DFT results

When a Si dangling bond with C, C, N back bonds plus an extra Br, near the interface of nitrided SiO₂ and 4H-SiC(11-20) (Δz = 0.7 Å into 4H-SiC from interface 2) is calculated with HISS (remark: one site in one model; the site was built around H, so may be tight; a lower structure may be missing; not checked against measurements), the E_bind of Br (isolated-atom reference, positive = stable against loss of the atom), same charge 0 with and without the atom is 2.86 eV, the energy required to remove the bound Br as a free atom when the Fermi level lies at the 4H-SiC valence band maximum (VBM) is 1.20 eV, the energy released on binding a free Br atom with the Fermi level in the middle of the 4H-SiC band gap is 2.86 eV and the E_b vs. free Br atom (E_F = E_c of 4H-SiC, > 0 if bound) is 2.41 eV.